Sc3Ti3Ru2Al4 (I4/mmm) by optB86b-vdW (remark: doubtful: it includes the strain energy of another functional's geometry) -> ΔE_mix vs. P4/mmm Sc3RuAl2 and P4/mmm Ti3RuAl2 20.39 meV/atom